Calculated properties

InGaAlAs3 (P3m1, trigonal) by GW (G0W0 from PBE) => calculated Eg 0.8 eV
Nd2InNO3 (I4mm, tetragonal) by PBEsol+U+SOC => maximum site-projected spin moment 2.804 μB, maximum absolute local orbital moment 2.187 μB
Ca8Cu (Fm-3m) by r²SCAN => E_form 0.0 eV atom⁻¹
BaRa2Ga3Si3H3 (R3, rhombohedral) by PBEsol => C13 28.08 GPa, C33 68.84 GPa, C44 43.44 GPa, Voigt-Reuss-Hill Poisson ratio ν_VRH 0.194, longitudinal wave velocity of the polycrystalline aggregate 4.198 km s⁻¹, transverse acoustic velocity vT in polycrystalline form 2.588 km s⁻¹
Cu3AgIn5 (I-4m2, tetragonal), +1.5% shear strain between [001] and [100] by r²SCAN => mean nearest-neighbour distance 2.670 angstrom, minimum first-shell distance around Ag 2.678 angstrom, longest Ag–X distance (X = first-shell neighbor) 3.154 angstrom
Hf2TiGe2 (P4/mbm, tetragonal) by PET-OMat-S (machine-learned potential) (remark: without LO-TO splitting) => top zone-centre optical mode 271 cm⁻¹
MgHf2Ni4Al (P-3m1, trigonal) by PBEsol => cell volume per atom 14 A^3/atom
RbPbTe2 (I4/mcm, tetragonal) by r²SCAN => volumetric mass density 5.905 g/cm³, mean nearest-neighbour distance 3.226 angstrom, unit-cell edge length a 8.961 angstrom, unit-cell parameter c 7.674 angstrom, ⟨dNN⟩ (Pb site, 4-fold coordination) 3.037 angstrom